compound; system; functional; remark; min. W-W bond distance [Å]; largest bond length d(W–W) [Å]; tungsten–fluorine bond distance to the adsorbate [Å]
uncovered (110) face of tungsten; "surface W atom (bonded to 10 W, and to F of the adsorbate; level with the adsorbate-free surface's top heavy atom; one of 3 alike) beside intact adsorbed hexafluorobutadiene, areal coverage of 0.88 per square nanometer"; r2SCAN+rVV10; at best metastable, as a reacted form is lower; 2.72; 3.19; 2.24